Calculations on a neutral Mo antisite on the S site (site 6 of 7) in TiMo3S7Te (P3m1) (36-atom cell, from the pure elements) with HSE06 (remark: doubtful: it includes the strain energy of another functional's geometry) yield a formation energy of 4.87 eV.
Calculations on the (11-20) face of AgCl (R3m) (8.4 Å film) with GGA-PBEsol yield a mean distance to the nearest neighbour of 2.469 Å, a distance between the film's outermost nuclei of 6.745 Å and a shortest distance between two atoms of 2.414 Å.
With r²SCAN, we obtain for the (10-10) face of Zr3Rh2NiGa3 (P-62m) (6.2 Å film) a surface energy of 2.11 J/m2.
With HISS, we obtain for the (10-10) surface of Mg5Zn (R32) (7.7 Å film) a density of states within about 0.2 eV of the Fermi level of 0.362 states/eV per atom.
Calculations on SrSbO2Cl (P21/m) with GGA-PBEsol yield a formation energy of -2.13 eV/atom.
Calculations on a neutral interstitial H atom in RhNi4CuAl6 (Amm2) (24-atom cell, from the pure elements) with optB86b-vdW (remark: doubtful: it includes the strain energy of another functional's geometry) yield a formation energy of 0.85 eV.
With GGA-PBEsol, we obtain for the neutral vanadium vacancy in VMoC (P3m1) (27-atom cell) a density of states within about 0.4 eV of the Fermi level of 0.572 states/eV per atom.
Calculations on Ge replacing Ga (site 3 of 4) in Ga3PSb2 (R3) (1 in 24) with HSE06 (remark: doubtful) yield a substitution energy of 1.46 eV.
With r2SCAN+SOC, we obtain for Pd4Cu3As (I4/mmm) a density of states within about 0.4 eV of the Fermi level of 0.401 states/eV per atom.
With MACE-MPA-0 (machine-learned potential), we obtain for a neutral Rh antisite on the Ge site in Mn2Rh3Ge (P-3m1) (36-atom cell, from the pure elements) a formation energy of 2.10 eV.
With PET-MAD-S 1.6 (machine-learned potential), we obtain for Ta4NbSe4 (I4/m) a volume of 18.4 Å³/atom.
Calculations on Co2NiPt7Cu6 (P1) with GGA-PBEsol yield a net magnetic moment of 0.32 μB/atom.
Calculations on Pb2Sn2HgS5 (Cm) with HISS+SOC yield a calculated band gap of 0.98 eV.
Calculations on Mn replacing Cr in HCrO2 (Pc) (1 in 12) with HSE06 (remark: doubtful) yield a calculated widest gap near the Fermi level of 2.596 eV. Experiment gives HCrO2 (phase not stated) an optical gap of 3.0 eV (n-type inner layer of passive film on Cr, pH 8.5 buffer, photocurrent spectroscopy).
Calculations on MgZr2Ti (P4/mmm) with r2SCAN+D3(BJ) yield a density of states within about 0.4 eV of the Fermi level of 0.849 states/eV per atom.
Calculations on the neutral Cu vacancy in Pd4CuIn (C2/m) (36-atom cell, from the pure elements) with PET-MAD-S 1.6 (machine-learned potential) yield a formation energy of 1.17 eV.